DFT results

TASK on r²SCAN geometries predicts that InGaZnO₄:Sb (R3m) at a doping concentration of 7.7×10²⁰ cm⁻³ (6.25% of In replaced) (non-SOC calculation, crystal with distinct Ga and Zn layers, ordered array of charge-neutral dopants, undoped lattice constants from r2SCAN) (remark: not checked against measurements) has a relative conduction band velocity at EF assuming one electron per dopant (doped over undoped, with the dopant-array band-folding correction) of 0.99, a spectral weight of the unfolded conduction band at the hypothetical EF for n = N_dopant of 85 %, a fraction of conduction-band weight on antimony at the level one electron per dopant would fill to of 2.3 % and a CB weight on replaced host atom (undoped, at EF for n = N_dopant) of 1.7 %. RPBE//rev-vdW-DF2 gives TaH2Cp adsorbed on N-terminated ε-TaN(10-11) (remark: the same calculation in rev-vdW-DF2 missed its lab check) a formation energy relative to Ta(s), CH₄(g) and H₂(g) of 3.71 eV. GGA-PBEsol predicts that ZrCuSn (No. 62) (r2SCAN cell and atomic positions, with c > a > b) has an areal ballistic conductance for transport normal to the (111) plane of 0.342 ×10¹⁵ S/m². r²SCAN predicts that Co on Si's site in 3C-SiC (F-43m) (in its lowest form at each charge) (remark: not checked against measurements) has a relaxation volume of the defect with charge 0 of 0.8 Å³, a biaxial strain coefficient of the defect formation energy ((001) plane, tensile positive), lowest value over all orientations, charge state 0 of -25 meV/%, a maximum dE_f/dε over defect orientations for biaxial tensile strain in the (001) plane, charge state 0 of 5 meV/%, a lowest slope of formation energy vs. tensile strain among defect orientations, uniaxial stress along [110], charge 0 of -13 meV/% and a rate of change of the formation energy with uniaxial-stress tensile strain along [110], q = 0, highest value over orientations of 2 meV/%. PBEsol on HSE06 geometries predicts that interstitial N in beta-Ga2O3 (C2/m) (charge +2, spin 1/2, about C1 symmetry, nucleus: Ga with 6 O at 1.90 to 2.05 Å, 2.77 Å from the atom with the most spin) (remark: the isotropic part lacks core polarization) has an isotropic hf interaction constant a of ⁶⁹Ga of 172 MHz and a ⁶⁹Ga anisotropic hyperfine parameter b (A∥ = a + 2b) of 8.38 MHz. HSE06 ΔSCF on r²SCAN+rVV10 geometries gives a surface O atom (bonded to 2 Zr, and to Si of the adsorbate; 0.1 Å above the adsorbate-free surface's top heavy atom) beside reacted SiMe3Cl (split into C3H9Si (on O) and Cl (on Zr)) on pristine monoclinic ZrO₂(1̄11) (areal coverage of 0.75 per square nanometer) (remark: its lab check passed, but had no case like this; other products may be lower) a binding energy Eb of the oxygen 1s level with respect to the vacuum level of the surface without adsorbates (calibrated to one measured line) of 535.95 eV and an oxygen 1s core-electron binding energy shift (ΔCEBE) from the same level in the substrate of 0.77 eV. RPBE//rev-vdW-DF2 predicts that CHCHCHCHCHCH₂CHC(ads) on Al-terminated CuAl₂(001), θ phase (remark: the same calculation in rev-vdW-DF2 missed its lab check) has a reaction energy of formation from gaseous CH₄ and gaseous H₂ of 10.46 eV. PBEsol + dilute-defect thermodynamics gives interstitial nickel in Ni₅Al₃ (No. 65) (with lattice parameters ordered a < b) (remark: not checked against measurements; a host atom left its site as it relaxed; may not be converged with the cell's size) an effective energy of formation of the defect at low temperature, stoichiometric crystal of 3.75 eV. HISS gives an iridium-on-silicon substitution in α-quartz SiO₂ (spin magnetic moments of 2 and 1 μB in charge states -3 and -4, respectively) (remark: the spin is unsure; an unsure charge correction; such values missed their lab check) a reorganization energy in charge state -3, from the optimized geometry of charge state -4 of 1.04 eV, a HR factor, q = -3, starting at the q = -4 geometry of 25, an effective vibrational energy ħΩ of the charge -3 state along the -3/-4 configuration coordinate of 31 meV, a reorganization energy in charge state -4, from the optimized geometry of charge state -3 of 1.07 eV, a HR factor, q = -4, starting at the q = -3 geometry of 27 and an effective vibrational energy ħΩ of the charge -4 state along the -3/-4 configuration coordinate of 31 meV. ωB97M-V//ωB97X-D3(BJ) gives the gas-phase ion-pair dissociation e⁻ + SeOCl₂ → SeCl₂⁺ + O⁻ + e⁻ (remark: not checked against measurements) a thermochemical threshold at 0 K of 11.31 eV. HSE06 on r²SCAN geometries gives an In atom (bonded to 4 O and 1 H; to 5 O without the defect; 2.23 Å from the defect) at an O vacancy holding one H (charge +1; as H on metal; the missing O was bonded to 2 In, 1 Ga and 1 Zn; nearest metals Ga at 1.8 Å, In at 2.2 Å, In at 2.3 Å, Zn at 2.4 Å and In at 3.6 Å) in InGaZnO₄ quenched into the amorphous state at 270 K ps⁻¹ (remark: such values missed their lab check, which had only other elements; a learned potential made the glass; the sign means little, as η is near 1) a nuclear quadrupole interaction constant C_Q(¹¹⁵In) of -129 MHz. LAK on r²SCAN geometries predicts that an In atom (bonded to 6 O at 2.13 to 2.29 Å) in amorphous In2O3 (defect-free, quenched sample 1) (remark: such values missed their lab check, which had only other elements; a learned potential made the glass) has a nuclear quadrupole interaction constant C_Q(¹¹⁵In) of 154 MHz. RPBE//rev-vdW-DF2 gives the reaction 5 MoCl4(g) + 16 SiHCl3(g) → Mo5Si3(s) + 13 SiCl4(g) + 16 HCl(g) (remark: this method missed its lab check, putting depositions too far uphill) an electronic contribution to the reaction energy of -1.12 eV, a Gibbs free energy of reaction at 200 °C and 1 bar partial pressure of each gas of -4.31 eV, a Gibbs free energy of reaction at 300 °C and 1 bar partial pressure of each gas of -4.93 eV and a Gibbs free energy of reaction at 400 °C and 1 bar partial pressure of each gas of -5.54 eV. r²SCAN ΔSCF on r²SCAN+rVV10 geometries predicts that a surface O atom (bonded to Ga, and to Mo of the adsorbate; 0.1 Å below the adsorbate-free surface's top heavy atom) beside the adsorbed product of the step O-H* + MoO2Cl2 → O-MoO2Cl* + HCl on GaN(0001) with OH (θ = 3/4) and H₂O (θ = 1/4) coadsorbed on separate top-layer Ga atoms (areal coverage of 0.95 per square nanometer) (remark: its lab check passed, but had no case like this; the slab has an unscreened polarization field; the surface is metastable, as it has a lower form; the slab's own field lowers the top's lines by roughly 0.2 eV against the substrate's; the product may have lower forms) has a binding energy Eb of the oxygen 1s level with respect to the vacuum level of the surface without adsorbates (calibrated to one measured line) of 535.07 eV. r²SCAN predicts that a cobalt-on-aluminum substitution in B3 AlAs (most favourable atomic arrangement for each defect charge) (remark: not checked against measurements) has a (0/-) level relative to the valence band maximum of 0.30 eV, a pressure dependence of the (0/-1) level above EV, d(ET − EV)/dP of 14 meV/GPa and a d(EC − ET)/dp, 0/-1 level of -34 meV/GPa. LDA gives HfO₂ (polar orthorhombic, Pca2_1) co-doped with La on 3.12% and Al on 3.12% of cation sites, with charge-compensating vacancies on 1.56% of the O sublattice (no applied stress, Hf₃₀LaAlO₆₃ quasirandom supercell (one configuration), homogeneous reversal via polar-spacer layer interchange) (remark: not checked against measurements; the band's highest image may be no saddle; another path to the same state is lower) an activation barrier for ferroelectric switching of 123.1 meV per formula unit. PBEsol ΔSCF on r²SCAN geometries gives the complex formed by a tin-on-hafnium substitution and interstitial hydrogen in monoclinic HfO₂ (charge +1, atom: Hf with 7 O at 2.07 to 2.20 Å and 1 H at 2.39 Å, 2.4 Å from the defect) (remark: such values missed their lab check, which had only other elements; the frozen core may make Hf's shifts 10 to 20% too large) a Hf 4f XPS chemical shift relative to the defect-free host of 0.34 eV. r²SCAN+rVV10 gives Ti-doped polar orthorhombic ZrO₂ (Pca2₁) with Ti on 25% of cation sites (0 GPa, Zr₂₄Ti₈O₆₄ quasirandom supercell, single configuration) an average QTAIM atomic charge of Ti of 2.36 e, an average QTAIM atomic charge of Zr of 2.69 e and an average QTAIM atomic charge of O of -1.30 e. ωB97M-V//PBE0-D3(BJ) gives the gas-phase reaction NiF2 + SiH4 → NiHF + SiH3F (remark: not checked against measurements) a ΔH(298 K) of reaction of -25.5 kJ mol⁻¹, a ΔG_rxn at 298 K and 1 bar of -33 kJ mol⁻¹, a ΔG_rxn at 500 K and 1 bar of -39 kJ mol⁻¹ and a ΔG_rxn at 700 K and 1 bar of -44 kJ mol⁻¹. r²SCAN + Boltzmann transport with a constant mean free path gives nickelphosphide (Ni₃P) (r2SCAN-relaxed structure) (remark: this method missed its lab check; the bands' parts of the mean Hall coefficient nearly cancel, so unequal scattering could change even its sign; so anisotropic that a polycrystal's value can lie far from the mean) a 295 K ordinary Hall coeff. (low field, B along a, − for electrons, + for holes) of -0.817 ×10⁻¹⁰ m³/C, an initial slope dρ_H/dB of the ordinary Hall resistivity at 295 K for B ∥ c (negative if electron-like) of 5.36 ×10⁻¹⁰ m³/C and a low-field ordinary Hall constant at 295 K, averaged over field directions (positive if hole-like) of 1.24 ×10⁻¹⁰ m³/C. optB88-vdW//rev-vdW-DF2 gives RuOF* → RuO* + F* on Ru(0001) already carrying 13.8 × 10¹⁴ Zn adatoms/cm² (periodic surface cell of 1.02 square nanometres) (remark: this method puts whole depositions too far uphill; the surface itself rearranges) a ΔE of reaction with adsorbates at infinite separation of -0.58 eV. LAK gives Ti₂SnC MAX phase (r2SCAN-relaxed structure) an areal ballistic conductance for transport normal to the (0001) plane of 0.325 ×10¹⁵ S/m², an areal ballistic conductance for transport normal to the (101̄0) plane of 0.646 ×10¹⁵ S/m², an areal ballistic conductance for transport normal to the (112̄0) plane of 0.648 ×10¹⁵ S/m² and an areal ballistic conductance for transport normal to the (101̄1) plane of 0.649 ×10¹⁵ S/m². PBEsol on r²SCAN+rVV10 geometries gives Sr-site co-substituted SrTiO₃ perovskite (1 Bi + 1 Li, 4-f.u. cell) (lowest in energy of the configurations tested, no applied stress, space group Pm, referred to pseudocubic axes a ≤ b ≤ c) (remark: not checked against measurements) a site-averaged aa component of the Sr Born effective charge tensor of 2.53 e, an average Z*bb(Sr) of 2.55 e, a mean Sr Born charge Z* parallel to the c axis of 2.57 e, a site-averaged aa component of the Li Born effective charge tensor of 1.25 e, an average Z*bb(Li) of 1.22 e and a mean Li Born charge Z* parallel to the c axis of 1.23 e. ωB97M-V/SMD//B3LYP-D4 gives the Si(SiH₃)₂(OH)-SiH₃ + HO₂⁻ reaction in water (Si–Si bond oxidation, silicon cluster model) (multistep oxidation in 1 M etchant with 6 extra explicit solvent waters) (remark: this method missed its lab check) a ΔG‡ at 25 °C (maximum rise in G from the reactants or any prior minimum) of 33.2 kJ mol⁻¹, a log10 of the pseudo-first-order Eyring rate constant per bond in s⁻¹ at 25 °C and 1 mol/L etchant of 7.0 and a log10 k_Eyring (second order, per bond, k in L mol⁻¹ s⁻¹, dilute limit, 25 °C) of 8.9.